Computed values

| compound | space group | case | theory | remark | reciprocal of the direction-averaged inverse hole effective mass [m0] |
|---|---|---|---|---|---|
| ordered Mo0.5W0.5O3 | Amm2, orthorhombic | (001) biaxial strain, ε = -1.6% | PBE | doubtful | 1.593 |